First-principles data

PBE run on HfGa3 (I4/mmm) finished: magnetic moment = 0.00 Bohr magnetons per atom